DFT results

With r²SCAN, we obtain for tetragonal VPt₅Ge (vanadium platinum germanide) (space group P4/mmm, tetragonal) an average interband ε₂ between 800 and 2500 nm of 30.
With r²SCAN, we obtain for Tl2Cu5Cm3S8 (space group Cm) a nearest-neighbour Cu–S distance of 2.25 Å, a Cm–S nearest-neighbor distance of 2.69 Å, a nearest-neighbour Tl–Cu distance of 3.01 Å and a nearest-neighbour Tl–S distance of 3.09 Å.
With r²SCAN+rVV10, we obtain for Hf2TaTe6 (space group C2/m) a colour parameter L* of 60, a CIE 1976 a* coordinate of 14, a yellowness (b*) of 1 and a chroma (C*ab) of 14.
Calculations on Au2ZrGa (space group I4/mmm) with r²SCAN yield a real part ε1 of the complex permittivity for 633 nm light of -4.7 and an imaginary relative permittivity (2nk) at 633 nm of 23.